* Ti-Pt-Al compound TiPtAl2 (P4/mmm): r²SCAN density 8.099 g/cm³, mean distance to the nearest neighbour 2.691 Å, lattice constant a 2.908 Å, lattice constant c 7.201 Å, mean distance from the Pt site to its 8 nearest neighbours 2.647 Å
* Ga2AsP (P-4m2), 2/2 superlattice: r²SCAN density 4.746 g/cm³, mean distance to the nearest neighbour 2.399 Å, lattice constant a 3.930 Å, lattice constant c 11.11 Å, mean distance from P to its 4 nearest neighbours 2.379 Å, mean distance from As to its 4 nearest neighbours 2.435 Å
* Ta-Ni-Co compound TaNiCo4 (F-43m): PBEsol density 11.51 g/cm³, mean distance to the nearest neighbour 2.419 Å, lattice constant a 6.497 Å, mean distance from the Ni site to its 16 nearest neighbours 2.722 Å
* ruthenium iridium oxide RuIr3O8 (R-3): r²SCAN density 11.58 g/cm³, mean distance to the nearest neighbour 1.989 Å, lattice constant a 6.890 Å, lattice constant c 8.428 Å, mean distance from the Ru site to its 6 nearest neighbours 1.987 Å
* Be2Sn2P3Bi (C2): HSE06 density 5.267 g/cm³, mean distance to the nearest neighbour 2.315 Å, lattice constant a 12.47 Å, lattice constant b 5.600 Å, lattice constant c 5.599 Å, β of the conventional cell 116.0 °
* copper indium telluride CuInTe2 (Pmn2_1): r²SCAN density 5.907 g/cm³, mean distance to the nearest neighbour 2.634 Å, lattice constant a 4.425 Å, lattice constant b 8.870 Å, lattice constant c 6.210 Å, shortest distance from Cu to another atom 2.574 Å [measured: CuInTe2 (chalcopyrite, I-42d): density 6.1 g/cm³]
* Pd-Pt compound Pd3Pt (I4/mmm): r²SCAN density 14.26 g/cm³, mean distance to the nearest neighbour 2.764 Å, lattice constant a 3.921 Å, lattice constant c 7.791 Å, mean distance from the Pd site to its 12 nearest neighbours 2.767 Å
* BiAsO4 (I4_1/a): HSE06 density 7.627 g/cm³, mean distance to the nearest neighbour 1.816 Å, lattice constant a 5.092 Å, lattice constant c 11.69 Å, mean distance from the Bi site to its 8 nearest neighbours 2.463 Å [measured: density 7.64 g/cm³ (tetrarooseveltite, scheelite type, from X-ray cell), a = 5.085, c = 11.69 Å (tetrarooseveltite, scheelite type)]
* HfZrO4 (I41/a): PBEsol density 8.438 g/cm³, mean distance to the nearest neighbour 2.060 Å, lattice constant a 5.048 Å, lattice constant c 10.31 Å, mean distance from Hf to its 4 nearest neighbours 2.056 Å, mean distance from Zr to its 4 nearest neighbours 2.078 Å
* Au2GeSb (R3m): PBEsol density 11.49 g/cm³, mean distance to the nearest neighbour 2.722 Å, lattice constant a 3.961 Å, lattice constant c 18.77 Å, mean distance from the Ge site to its 6 nearest neighbours 2.690 Å
* SrGe2Bi (P4/mmm): r²SCAN density 7.136 g/cm³, mean distance to the nearest neighbour 3.280 Å, lattice constant a 4.791 Å, lattice constant c 4.481 Å, mean distance from the Ge site to its 12 nearest neighbours 3.316 Å
* strontium cadmium sulfide Sr3CdS4 (Pm-3m): r²SCAN density 4.033 g/cm³, mean distance to the nearest neighbour 2.959 Å, lattice constant a 5.918 Å, mean distance from the Cd site to its 6 nearest neighbours 2.959 Å
* Pb2SeTe (Pmc2_1): PBEsol density 6.834 g/cm³, mean distance to the nearest neighbour 2.977 Å, lattice constant a 4.788 Å, lattice constant b 9.909 Å, lattice constant c 6.360 Å, mean distance from the Pb site to its 4 nearest neighbours 3.058 Å
* ZnIn4P4Se (R3m): HSE06 density 4.776 g/cm³, mean distance to the nearest neighbour 2.501 Å, lattice constant a 4.156 Å, lattice constant c 50.75 Å, mean distance from the Zn site to its 4 nearest neighbours 2.499 Å
* CuZnI3Br (P1): rVV10 density 4.924 g/cm³, mean distance to the nearest neighbour 2.548 Å, lattice constant a 5.498 Å, lattice constant b 6.490 Å, lattice constant c 6.915 Å, mean distance from the Cu site to its 4 nearest neighbours 2.588 Å
* Ti-Rh compound Ti3Rh5 (P4/mmm): r²SCAN density 9.340 g/cm³, mean distance to the nearest neighbour 2.567 Å, lattice constant a 3.076 Å, lattice constant c 12.36 Å, mean distance from the Rh site to its first shell of neighbours 2.815 Å
* Mg2CdBN3 (P6_3/mmc): r²SCAN density 3.705 g/cm³, mean distance to the nearest neighbour 1.780 Å, lattice constant a 3.680 Å, lattice constant c 16.35 Å, mean distance from the Cd site to its 3 nearest neighbours 2.124 Å
* Mo-W compound Mo5W (P4/mmm): r²SCAN density 11.72 g/cm³, mean distance to the nearest neighbour 2.730 Å, lattice constant a 3.153 Å, lattice constant c 9.461 Å, mean distance from the Mo site to its first shell of neighbours 2.828 Å
* Cu2SnSiO6 (Pmm2): r²SCAN+D3(BJ) (remark: not the ground state) density 5.234 g/cm³, mean distance to the nearest neighbour 1.822 Å, lattice constant a 2.966 Å, lattice constant c 5.012 Å, mean distance from the Si site to its 4 nearest neighbours 1.654 Å
* Lu3As2Bi (P-3m1): PBEsol density 10.16 g/cm³, mean distance to the nearest neighbour 2.842 Å, lattice constant a 4.038 Å, lattice constant c 10.23 Å, mean distance from the Lu site to its 6 nearest neighbours 2.892 Å
* Ba-Cu compound BaCu2 (Cmmm): r²SCAN density 5.961 g/cm³, mean distance to the nearest neighbour 2.797 Å, mean distance from Cu to its 3 nearest neighbours 2.512 Å
* TaRu2 (P63/mmc): r²SCAN density 14.16 g/cm³, mean distance to the nearest neighbour 2.587 Å, lattice constant a 4.379 Å, lattice constant c 5.412 Å, mean distance from the Ru site to its first shell of neighbours 2.801 Å
* palladium silver gold antimonide Pd6AgAu3Sb2 (Cm): PBEsol density 13.38 g/cm³, mean distance to the nearest neighbour 2.768 Å, lattice constant a 8.361 Å, lattice constant b 7.594 Å, lattice constant c 6.525 Å, β of the conventional cell 108.7 °
* Al2B4As3PSb2 (Cm): HSE06 density 4.652 g/cm³, mean distance to the nearest neighbour 2.169 Å, lattice constant a 19.35 Å, lattice constant b 3.667 Å, lattice constant c 6.352 Å, β of the conventional cell 109.2 °